Simulation summary

| Formula | Method | Remark | Result |
|---|---|---|---|
| Hf₀.₇Ba₀.₃Ox glass | r²SCAN+rVV10 | a learned potential made the glass | density 7.843 g/cm³; Young's modulus 91.2 GPa; mean coordination of the cations 6.50; mean bond length 2.337 Å; formation energy -3.62 eV/atom |
| amorphous W62B38 | r2SCAN | a learned potential made the glass | density 15.94 g/cm³; mean coordination 11.4; mean bond length 2.596 Å; formation energy 0.0321 eV/atom |
| lanthanum hafnium aluminum silicon oxynitride glass (La₀.₆₄Hf₀.₁₆Al₀.₁₂Si₀.₀₈O₁.₃₆₇N₀.₁₆₉) | r²SCAN with HSE06's shift | a learned potential made the glass | calculated Tauc gap 4.17 eV; refractive index at 633 nm 2.062 |
| silicon-selenium glass (20 at.% Si and 80 at.% Se) | r²SCAN+D3 | a learned potential made the glass | calculated gap without tail states 1.90 eV |
| Zn₀.₃₉Hf₀.₂₇In₀.₂₂Zr₀.₁₂Ox glass | r2SCAN | a learned potential made the glass | static dielectric constant 17.8 |
| amorphous Zr53Y25Al22 | r2SCAN | a learned potential made the glass | density 5.290 g/cm³; mean coordination 12.0; mean bond length 3.225 Å; formation energy -0.0785 eV/atom |
| amorphous Hf80Zr11Mg9 oxynitride with 35% N | r2SCAN | a learned potential made the glass | static dielectric constant 23.3 |
| Ta₀.₇₈Zr₀.₁₂Hf₀.₁Ox glass | r²SCAN with HSE06's shift | a learned potential made the glass | calculated Tauc gap 4.75 eV; refractive index at 633 nm 2.120 |
| amorphous Hf66Ta17Zr17 oxide | r²SCAN+rVV10 | a learned potential made the glass | density 8.429 g/cm³; Young's modulus 129 GPa; mean coordination of the cations 6.33; mean bond length 2.093 Å; formation energy -3.57 eV/atom |
| amorphous Zn45Si28Sn15Al12 oxide | r²SCAN+rVV10 | a learned potential made the glass | density 4.474 g/cm³; Young's modulus 99.6 GPa; mean coordination of the cations 4.49; mean bond length 1.896 Å; formation energy -2.26 eV/atom |
| Ge₀.₄₁Se₀.₃₂Te₀.₂₇ glass | r2SCAN | a learned potential made the glass | static dielectric constant 22.2 |
| silicon scandium aluminum oxynitride glass (Si₀.₅₇Sc₀.₂₉Al₀.₁₄O₁.₂₇₆N₀.₃₃₉) | a learned potential | - | density 2.916 g/cm³; number density 79.19 atoms/nm³; mean coordination of the cations 4.515 |
| silicon aluminum boron oxynitride glass (Si₀.₅₄Al₀.₃B₀.₁₆O₀.₈₁₂N₀.₆₃₈) | r²SCAN+rVV10 | a learned potential made the glass | density 2.672 g/cm³; Young's modulus 133 GPa; mean coordination of the cations 3.84; mean bond length 1.699 Å; formation energy -2.04 eV/atom |
| zirconium hafnium yttrium oxynitride glass (Zr₀.₆₁Hf₀.₂Y₀.₁₉O₁.₃₁₆N₀.₃₉₃) | r²SCAN+rVV10 | a learned potential made the glass | density 6.264 g/cm³; Young's modulus 136 GPa; mean coordination of the cations 6.17; mean bond length 2.174 Å; formation energy -3.21 eV/atom |
| Si₀.₅₂Al₀.₃₇Ca₀.₁₁Ox glass | r²SCAN+rVV10 | a learned potential made the glass | density 2.592 g/cm³; Young's modulus 82.8 GPa; mean coordination of the cations 4.33; mean bond length 1.808 Å; formation energy -3.10 eV/atom |
| Si₀.₅Al₀.₂₉Zr₀.₂₁Ox glass | r²SCAN+rVV10 | a learned potential made the glass | density 3.162 g/cm³; Young's modulus 90.4 GPa; mean coordination of the cations 4.47; mean bond length 1.806 Å; formation energy -3.15 eV/atom |
| amorphous Si88N7C5 at 2.356 g/cm³ | r²SCAN with HSE06's shift | a learned potential made the glass; this method failed a lab check: refractive index | refractive index at 633 nm 4.269 |
| Ga₀.₃Se₀.₃Ge₀.₂₅As₀.₁₅ glass | r²SCAN with HSE06's shift | a learned potential made the glass | refractive index at 1550 nm 3.737 |
| Nb₀.₉₅La₀.₀₅Ox glass | r²SCAN with HSE06's shift | a learned potential made the glass | calculated Tauc gap 4.14 eV |
| amorphous Al65Zr27Hf8 oxynitride with 45% N | r²SCAN with HSE06's shift | a learned potential made the glass | calculated Tauc gap 3.67 eV; refractive index at 633 nm 2.123 |
| Al₀.₇₅Ba₀.₂₅Ox glass | r2SCAN | a learned potential made the glass | static dielectric constant 10.2 |
| TiZrSiOx glass (Ti:Zr:Si = 50:36:14) | r²SCAN+rVV10 | a learned potential made the glass | density 4.275 g/cm³; Young's modulus 118 GPa; mean coordination of the cations 5.68; mean bond length 1.988 Å; formation energy -3.37 eV/atom |
| Si₀.₇₉Sc₀.₂₁Ox glass | a learned potential | - | density 2.425 g/cm³; number density 68.25 atoms/nm³; mean coordination of the cations 4.247 |
| amorphous Ta54Hf31Si9Al6 oxide | r²SCAN with HSE06's shift | a learned potential made the glass | calculated Tauc gap 4.81 eV; refractive index at 633 nm 2.015 |
| Se₀.₄₆S₀.₂₉Ge₀.₂₅ glass | r2SCAN | a learned potential made the glass | static dielectric constant 6.87 |
| Se₀.₆₅As₀.₃₅ glass | r²SCAN with HSE06's shift | a learned potential made the glass | refractive index at 1550 nm 2.746 |
| Se₀.₄₄₇Ge₀.₂₄Te₀.₁₃₃Sb₀.₁Ga₀.₀₈ glass | HSE06 | a learned potential made the glass | calculated gap without tail states 1.82 eV |
| Ti₀.₅₂Nb₀.₂₄Ge₀.₁₅Ta₀.₀₉Ox glass | r²SCAN+rVV10 | a learned potential made the glass | density 4.596 g/cm³; Young's modulus 98.4 GPa; mean coordination of the cations 5.46; mean bond length 1.933 Å; formation energy -2.91 eV/atom |
| aluminum silicon hafnium oxynitride glass (Al₀.₄₉Si₀.₂₈Hf₀.₂₃O₀.₈₂₃N₀.₆₂₁) | r2SCAN | a learned potential made the glass | static dielectric constant 12.8 |
| amorphous Si69Mg31 oxynitride with 64% N | r2SCAN | a learned potential made the glass | static dielectric constant 9.29 |
| amorphous Ge35Te44Se21 | r²SCAN with HSE06's shift | a learned potential made the glass; this method failed a lab check: Tauc gap, between like materials | calculated Tauc gap 0.638 eV |
| amorphous As46Ge23Se31 | r²SCAN with HSE06's shift | a learned potential made the glass | refractive index at 1550 nm 3.682 |